Computed values

ordered In₀.₂₅Al₀.₇₅P (space group #215), nitrogen interstitial defect, chemically ordered alloy; r²SCAN; Bader charge on N for defect charge state q = +2: -2.10 e; Bader charge on N for defect charge state q = +1: -2.17 e; Bader charge on N for defect charge state q = 0: -2.26 e; Bader charge on N for defect charge state q = -1: -2.22 e